Simulation summary

Q: What does r²SCAN+rVV10 with HSE06 band edges give for a rock-salt LiF (100)/hexagonal CuAlO2 (10-10) heterostructure?
A: The ΔEv (LiF relative to CuAlO2) is -4.90 eV and the ΔEc (LiF relative to CuAlO2) is 3.45 eV.

Q: What does r²SCAN+rVV10 give for trigonal Sc2C (0001) on top of tetragonal MoSi2 (110)?
A: The work of separation per unit area is 3.28 J m-2, the smallest cross-interface atomic separation is 2.69 Å and the CPD is -0.120 eV.

Task: estimate the r²SCAN+rVV10 result for a Cr (110) coating on TaN (110) (rock salt type).
Answer: vertical distance across the interface 1.81 Å

Q: What does r²SCAN+rVV10 give for cubic ZnSe (110) on top of γ-AgI (110)?
A: The work of separation per unit area is 0.330 J m-2, the smallest cross-interface atomic separation is 2.56 Å and the interfacial dipole is -0.401 eV.

Q: What does r²SCAN+rVV10 give for Fm-3m SrF2(110) on I-4 ZnGa2Te4(100)?
A: The work of separation per unit area is 0.144 J m-2, the smallest cross-interface atomic separation is 3.08 Å and the interfacial dipole is -0.0454 eV.

Task: estimate the r²SCAN+rVV10 with HSE06 band edges result for the Bi (0001)/1L PtSe2 junction (remark: this method failed a lab check: a barrier's change between two contacts, against spectra).
Answer: Schottky barrier to the conduction band 0.401 eV and Schottky barrier to the valence band 1.34 eV

Task: estimate the r2SCAN result for tetragonal Mn5FeCo2Ni4 [P4/mmm].
Answer: magnetization M 2.33 μ_B/atom

Q: What does r²SCAN+rVV10 with HSE06 band edges give for cubic TaN (100) deposited on cubic KMgF3 (100) (remark: this method failed a lab check: a barrier's change between two metals on one substrate)?
A: The Schottky barrier to the conduction band is 2.10 eV and the Schottky barrier to the valence band is 7.70 eV.

Q: What does r²SCAN+rVV10 give for chrysoberyl (BeAl2O4) (partner: Ni(111))?
A: The r2SCAN+rVV10 work of adhesion Wad with Ni(111) is 1.32 J m-2, the ratio of work of adhesion to work of cohesion for the interface with Ni(111) (DFT, r2SCAN+rVV10) is 0.27 and the interfacial energy γ with the nickel (111) surface calculated using r2SCAN+rVV10 is 3.56 J m-2.

Q: What does r²SCAN+rVV10 give for a V (110) coating on ZrO2 (101) (tetragonal zirconia type) (remark: this method failed a lab check: a work of adhesion's change between two substrates)?
A: The interface separation energy is 2.61 J m-2, the work of adhesion (limited to the metal's work of cohesion) is 2.61 J m-2 and the Young's contact angle is 96.1 deg.

Q: What does r²SCAN+rVV10 give for fcc Pt (110) on top of cubic La2Hf2O7 (110) (remark: this method failed a lab check: work of separation)?
A: The work of separation per unit area is 1.25 J m-2.

Task: estimate the r²SCAN+rVV10 result for fluorite-type NiSi2 (110) on top of cubic BaSnO3 (100).
Answer: smallest cross-interface atomic separation 1.69 Å and interfacial dipole 0.410 eV

Task: estimate the r²SCAN+rVV10 with HSE06 band edges result for a cubic InAs (100)/orthorhombic MoO3 (100) heterostructure.
Answer: ΔEv (InAs relative to MoO3) 2.94 eV and ΔEc (InAs relative to MoO3) 0.0270 eV

Q: What does r2SCAN give for tetragonal TiRh3IrAl [P4/mmm]?
A: The B0 is 251 GPa.

Task: estimate the r²SCAN+rVV10 result for Fm-3m LiCl(100) on R-3m KTbS2(0001).
Answer: work of separation per unit area 0.164 J m-2, smallest cross-interface atomic separation 3.13 Å and interfacial dipole 0.713 eV

Task: estimate the r2SCAN result for hexagonal HfW2GaC2 [P6_3/mmc].
Answer: magnetization M 0.00 μ_B/atom

Q: What does r²SCAN+rVV10 give for cubic YB12 (110) on top of cubic GaP (110)?
A: The smallest cross-interface atomic separation is 1.91 Å and the interfacial dipole is -0.634 eV.

Task: estimate the r²SCAN+rVV10 result for tetragonal BiOCl (001) on top of tetragonal BiOI (001), lattice match 2.
Answer: work of separation per unit area 0.193 J m-2, smallest cross-interface atomic separation 3.51 Å and interfacial dipole 0.0440 eV

Task: estimate the r²SCAN+rVV10 with HSE06 band edges result for cubic CoAl (110) deposited on hexagonal GaN (11-20) (remark: this method failed a lab check: a barrier's change between two metals on one substrate).
Answer: Schottky barrier to the conduction band 0.976 eV and Schottky barrier to the valence band 2.22 eV

Task: estimate the r²SCAN+rVV10 result for a bilayer with PtSeS on top of HfSeS.
Answer: binding energy per unit area 14.3 meV/Å², d_interlayer 3.29 Å and interfacial dipole 0.0371 eV

Q: What does r2SCAN give for the (111) surface plane of tetragonal Er2MgIr3 [P4/mmm]?
A: The E_surf is 1.90 J m-2.

Q: What does r²SCAN+rVV10 give for orthorhombic HoPtAl [Pnma] (partner: Mg(0001))?
A: The r2SCAN+rVV10 work of adhesion Wad with Mg(0001) is 1.82 J m-2, the ratio of work of adhesion to work of cohesion for the interface with Mg(0001) (DFT, r2SCAN+rVV10) is 1.29 and the interfacial energy γ with the magnesium (0001) surface calculated using r2SCAN+rVV10 is 0.52 J m-2.

Task: estimate the r2SCAN result for Sb3Hf on amorphous ZrO2 (remark: a learned potential made the glass; this method failed a lab check: effective work function on HfO₂).
Answer: metal gate effective work function 4.16 eV

Q: What does r2SCAN give for beta-MgPd3 [Pm-3m]?
A: The density ρ is 9.39 g/cm^3, the energy relative to the most stable decomposition products is 8 meV per atom, the cohesion energy is 3.97 eV per atom and the DOS at EF is 0.91 per eV per atom.

Task: estimate the r²SCAN+rVV10 with HSE06 band edges result for a trigonal SnS2 (0001)/orthorhombic Cu2CdGeS4 (010) heterostructure.
Answer: ΔEv (SnS2 relative to Cu2CdGeS4) -1.25 eV and ΔEc (SnS2 relative to Cu2CdGeS4) -0.663 eV

Task: estimate the r²SCAN+rVV10 result for bcc W (100) on top of cubic CaO (100) (remark: this method failed a lab check: work of separation).
Answer: work of separation per unit area 1.30 J m-2

Q: What does r²SCAN+rVV10 give for Pm-3m KZnF3(100) on P42/nmc ZrO2(001)?
A: The work of separation per unit area is 1.22 J m-2, the smallest cross-interface atomic separation is 1.86 Å and the interfacial dipole is -0.739 eV.

Task: estimate the r²SCAN+rVV10 result for cubic VN (100) on top of cubic ZrN (100).
Answer: work of separation per unit area 1.79 J m-2, smallest cross-interface atomic separation 2.39 Å and CPD 1.58 eV

Q: What does r²SCAN+rVV10 give for trigonal TiSe2 (0001) on top of cubic ZrC (100)?
A: The work of separation per unit area is 0.694 J m-2, the smallest cross-interface atomic separation is 2.93 Å and the CPD is 1.38 eV.

Task: estimate the r²SCAN+rVV10 with HSE06 band edges result for a hexagonal MoTe2 (0001)/trigonal CaMg2N2 (0001) heterostructure.
Answer: ΔEv (MoTe2 relative to CaMg2N2) -0.541 eV and ΔEc (MoTe2 relative to CaMg2N2) -2.64 eV

Task: estimate the r²SCAN+rVV10 result for fcc Cu (110) on top of hexagonal Pt2Ge (10-10).
Answer: work of separation per unit area 3.18 J m-2, smallest cross-interface atomic separation 2.29 Å and CPD -0.548 eV

Task: estimate the a dielectric-dependent hybrid+SOC result for β-Al0.25Ga1.75O3/β-Al1.5In0.5O3 on β-Al0.5Ga1.5O3(001).
Answer: ΔEc (β-Al1.5In0.5O3 relative to β-Al0.25Ga1.75O3) 0.548 eV, theoretical Eg(β-Al0.25Ga1.75O3) 5.35 eV and theoretical Eg(β-Al1.5In0.5O3) 6.14 eV